DFT results

Calculations on InGaAlP₃ in No. 8 (Cm order with 57% unlike pairs) with PBE+D3(BJ) (remark: doubtful: it includes the strain energy of another functional's geometry) yield a total energy with respect to the Cm configuration with 71% unlike-atom pairs of 11.70 meV per atom. Calculations on Cd₃SSeTe in No. 8 (Cm order with 57% unlike pairs) with Stillinger-Weber (force field) yield a total energy with respect to the Cm configuration with 71% unlike-atom pairs of 5.492 meV per atom. With DFT (PBEsol), we obtain for InGaAlN₃ in No. 8 (Cm order with 57% unlike pairs) a total energy with respect to the Cm configuration with 71% unlike-atom pairs of 1.177 meV per atom. With DFT (LDA), we obtain for InGaAlAs₃ in No. 25 a total energy with respect to the Cm configuration with 71% unlike-atom pairs of -0.348 meV per atom.